Simulation summary

Fe5Sn (space group C2/m), (010) surface | DFT (r2SCAN) | work function: 4.50 eV
Hg1 Se4 Zn3 (space group P-43m) | DFT-LDA | binding energy of a hydrogen-like donor: 4.2 meV | orbital radius of a hydrogen-like donor: 130.6 Å | static permittivity that screens a point charge: 13.0
F6 Ir1 Mg1 (space group R-3) | DFT (r2SCAN) (remark: the magnetic order is undecided) | net moment: 0.12 μB per atom
As1 Cd1 P1 (space group I212121) | HSE06 with spin-orbit coupling where it matters, averaged at 300 K, over all directions | mean hole mass in HSE06: 0.55 mₑ
Al1 Hf3 N2 (space group P63/mmc) | DFT (PBEsol) | shear modulus: 135 GPa | Young's modulus: 327 GPa
Co5 Ga2 Mn1(0001) slab (space group R-3m) | DFT (r2SCAN) | surface energy: 2.36 J/m²
Hf3O3N2 (space group Cmcm) | DFT (r2SCAN) | net moment: 0.00 μB per atom
Ge1 Sc2 Se1 (space group I41/amd) | r²SCAN+rVV10 | density: 4.88 g/cm³ | energy above competing phases: -2 meV/atom | cohesive energy: 5.25 eV/atom | states at Fermi level: 0.14 per eV per atom
Al1 Fe1 Hf1 (space group Cmcm) | DFT (r2SCAN) | energy of formation: -0.39 eV per atom
BiTaO4 (bismuth tantalate) (space group Pnna) | HSE06 with spin-orbit coupling where it matters, over all directions | mean electron mass: 1.53 electron masses
B1 N4 Zr5 (space group I4/m), Ca at infinite dilution | DFT (r2SCAN) | heat of solution of Ca on Zr's site: 1.02 eV | heat of solution of Ca on Zr's site at saturation: 1.02 eV | change of volume by one atom of Ca on Zr's site: 3.5 Å³
TiO(SO4) (titanyl sulfate) (space group Pnma) | hybrid DFT (HSE06) | complexity factor of the electrons in HSE06: 7.5 | electron mass in HSE06, in the lightest direction: 0.41 mₑ | least vertical distance from the electrons' band to the next, near its edge, in HSE06: 0.00 eV | assured complexity factor of the electrons in HSE06: 5.1 | assured density-of-states mass of the electrons in HSE06: 3.42 mₑ | least vertical distance from the electrons' band to the next, near its edge, in HSE06, up to 5 eV: 0.00 eV